{"compound": "NaCl-type CdS", "system": "point defect Ag_i", "method": "r2SCAN meta-GGA", "remark": "may include the filling of a band", "binding energy of one added Ag atom [eV]": -1.47}